{"compound": "rhombohedral Au1 Ba2 Cl1 O2", "space_group": "R-3m", "system": "+1% biaxial strain in the (11-20) plane", "method": "MACE-MPA-0 (machine-learned potential)", "energy difference ΔE with respect to the unstrained lattice [meV per atom]": 0.948, "⟨σ∥⟩ (tension positive) [GPa]": 0.553}
{"compound": "hexagonal N6 Ta4 Ti1 V1", "space_group": "P-6", "method": "hybrid DFT (HSE06)", "calculated electronic band gap [eV]": 0.00}
{"compound": "tetragonal La1 Li1 S2", "space_group": "I41/amd", "system": "on the lattice of LiYS2", "method": "hybrid DFT (HSE06)", "calculated min. direct gap [eV]": 2.590}
{"compound": "orthorhombic Co1 Ir1 Nb1 Ru1", "space_group": "Pmmm", "method": "DFT (r2SCAN)", "length of lattice vector a [Å]": 3.763, "unit-cell parameter b [Å]": 3.793, "lattice parameter c [Å]": 3.854, "crystal density [g/cm^3]": 13.44, "average nearest-neighbor distance [Å]": 2.672, "shortest Nb–X distance (X in the first shell) [Å]": 2.672}
{"compound": "SrAgZnGa2", "space_group": "I-4m2", "method": "rVV10", "DOS near EF (about ±0.2 eV) [states/eV per atom]": 0.478}
{"compound": "Cd2Hg3STe4", "space_group": "Cm", "system": "-1.6% uniaxial strain along [010]", "method": "N12", "average volume per atom [Å³ per atom]": 32.8}
{"compound": "hexagonal Au1 Ca2 P2 Pd1", "space_group": "P-6m2", "method": "SCAN", "DOS near EF (about ±0.2 eV) [states/eV per atom]": 0.184}
{"compound": "Y3RhAl3Ge2", "space_group": "P-62m", "method": "hybrid DFT (HSE06)", "DOS near EF (about ±0.2 eV) [states/eV per atom]": 0.221}
{"compound": "Zr2TiPt", "space_group": "P4/mmm", "method": "DFT (PBEsol)", "remark": "without LO-TO splitting", "top zone-centre optical mode [cm-1]": 244}
{"compound": "monoclinic Ga1 In3 S3 Se1", "space_group": "Pm", "method": "DFT (PBEsol)", "remark": "doubtful: it relaxed to a cell whose proportions differ from the given one's by over 8%", "electron effective mass [m0]": 0.23}
{"compound": "rhombohedral As1 Cd1 N1 Th1", "space_group": "R-3m", "system": "+1.5% uniaxial strain along [11-20]", "method": "r2SCAN+rVV10", "calculated min. direct gap [eV]": 0.925}
{"compound": "L12 PtPd3", "space_group": "Pm-3m", "system": "-1% biaxial strain in the (001) plane", "method": "optB86b-vdW", "DOS near EF (about ±0.2 eV) [states/eV per atom]": 1.906, "energy difference ΔE with respect to the unstrained lattice [meV per atom]": 1.847, "⟨σ∥⟩ (tension positive) [GPa]": -1.998}
{"compound": "orthorhombic Al1 Ca1 Ga1 Po4", "space_group": "I222", "method": "hybrid DFT (HSE06)", "average volume per atom [Å³ per atom]": 34.1}
{"compound": "monoclinic Hf1 N2 Ru1 Ti2", "space_group": "Pm", "method": "DFT (r2SCAN)", "E_form [eV per atom]": -1.08}
{"compound": "orthorhombic Cr1 Ti2", "space_group": "Cmcm", "system": "-1.2% uniaxial strain along [010]", "method": "MN15-L", "DOS near EF (about ±0.2 eV) [states/eV per atom]": 1.236}
{"compound": "tetragonal Al1 B3 N4", "space_group": "P-4m2", "system": "-1.5% uniaxial strain along [110]", "method": "hybrid DFT (HSE06)", "calculated electronic band gap [eV]": 4.58}
{"compound": "rhombohedral Al1 Ga4 N5", "space_group": "R3m", "method": "optB88-vdW", "remark": "doubtful: it includes the strain energy of another functional's geometry", "E_form [eV per atom]": -0.82}
{"compound": "rhombohedral Cd1 Cl6 K1 Rb1 Sn1", "space_group": "R3", "method": "hybrid DFT (HSE06)", "remark": "doubtful: the cell and its end members may not have kept one structure", "alloy formation enthalpy from the R-3 parent compounds Rb2CdSnCl6 and K2CdSnCl6 [meV per atom]": 0.865}
{"compound": "SnGe3Si6", "space_group": "R3m", "system": "+2.4% biaxial strain in the (0001) plane", "method": "DFT (PBEsol)", "average volume per atom [Å³ per atom]": 22.9}
{"compound": "tetragonal Ca2 Ga1 Sr1", "space_group": "P4mm", "method": "DFT (LDA)", "average volume per atom [Å³ per atom]": 32.5}
{"compound": "orthorhombic Hf1 Ir1 Si2", "space_group": "Pmn21", "method": "hybrid DFT (HSE06)", "remark": "without LO-TO splitting", "top zone-centre optical mode [cm-1]": 412}
{"compound": "orthorhombic Ge3 Pt4 Si1 Ti4", "space_group": "Amm2", "method": "PET-OMAD-S (machine-learned potential)", "lowest zone-center optical phonon frequency (negative if imaginary) [cm-1]": 76.06, "lattice thermal conductivity (κxx + κyy + κzz)/3 at 300 K [W m⁻¹ K⁻¹]": 18.82, "κl,avg (300 K, no isotope scattering) [W m⁻¹ K⁻¹]": 19.13}
{"compound": "cubic Hf1 V1 W2", "space_group": "F-43m", "method": "PET-OMAD-S (machine-learned potential)", "remark": "without LO-TO splitting", "top zone-centre optical mode [cm-1]": 231}
{"compound": "cubic Ga1 Ir2 Sc1", "space_group": "Fm-3m", "method": "WC", "DOS near EF (about ±0.2 eV) [states/eV per atom]": 0.109}
{"compound": "Mg6Si2N", "space_group": "Fm-3m", "method": "PET-OMAD-S (machine-learned potential)", "shear modulus (VRH average) [GPa]": 40.94, "VRH-averaged elastic modulus E [GPa]": 100.8, "elastic stiffness coefficient c11 [GPa]": 110.7, "elastic stiffness coefficient c12 [GPa]": 38.30, "elastic stiffness coefficient c44 [GPa]": 44.45, "ν_VRH": 0.231}
{"compound": "trigonal Ga1 In1 P2", "space_group": "P3m1", "system": "at 1.5 GPa", "method": "SCAN", "calculated min. direct gap [eV]": 1.116, "observed": "Ga0.5In0.5P (alloy, F-43m) at ambient pressure: band gap = 1.9 eV (298 K, direct, random alloy (disordered Ga/In))"}
{"compound": "cubic Al1 Cl6 La1", "space_group": "Fm-3m", "method": "PBEsol+SOC", "remark": "without LO-TO splitting", "top zone-centre optical mode [cm-1]": 350}
{"compound": "cubic Mg2 O1 Sc6", "space_group": "Fm-3m", "method": "MACE-MPA-0 (machine-learned potential)", "polycrystalline longitudinal sound velocity [km/s]": 6.215, "shear sound speed (polycrystalline) [km/s]": 3.279, "ΘD (elastic) [K]": 394.9}
{"compound": "monoclinic Ag1 Cu1 Rb2 Se4 Zn2", "space_group": "C2/m", "method": "PET-MAD-S 1.6 (machine-learned potential)", "E_form [eV per atom]": -0.85}
{"compound": "monoclinic O8 Si3 Ti1", "space_group": "C2/m", "method": "HSE06+BSE", "EB of the lowest-lying direct exciton [eV]": 0.777, "refractive index at 589 nm including excitonic effects": 2.057}
{"compound": "hexagonal B1 Ca3 O3 Sb1", "space_group": "P63/mmc", "method": "MACE-MPA-0+D3(BJ) (machine-learned potential)", "bulk modulus [GPa]": 68}
{"compound": "monoclinic Ge1 Si7", "space_group": "Cm", "system": "-2.4% biaxial strain in the (001) plane", "method": "PET-OMAD-S (machine-learned potential)", "lowest zone-center optical phonon frequency (negative if imaginary) [cm-1]": 75.26}